First-principles data

## vacancy-compensated Gd-doped HfO2 in the antipolar Pbca structure, 6.25% Gd on cation sites, 1.56% V_O on O sites, in-plane lattice fixed to the polar phase's (111) plane at 0% biaxial strain, most stable orientation of this phase, one Hf30Gd2O63 special quasirandom structure
DFT-PBEsol results
remark: not checked against measurements
ΔE relative to the polar Pca2_1 film: -11.3 meV per formula unit

## Hf0.5Zr0.5O2 with the monoclinic P21/c structure, Ba acceptors on 6.25% of the cation sublattice, O-site vacancies (3.12%) providing charge compensation, in-plane lattice fixed to the polar phase's (111) plane at -2% biaxial strain, most stable orientation of this phase, one Hf15Zr15Ba2O62 special quasirandom structure
DFT-PBEsol results
remark: not checked against measurements
ΔE relative to the polar Pca2_1 film: 25.4 meV per formula unit

## tetragonal (P42/nmc) ZrO2 with Al on 12.5% of the cation sites and compensating vacancies on 3.12% of the O sites, clamped to the polar phase's (111) plane at 0% biaxial strain, in its own lowest orientation, one quasi-random Zr28Al4O62 cell
HSE06 on r2SCAN+rVV10 geometries results
remark: the same calculation in r2SCAN+rVV10 missed its lab check; the polar phase is strongly distorted; the tetragonal cell is distorted, and is tetragonal only on average
ΔE relative to the polar Pca2_1 film: -25.6 meV per formula unit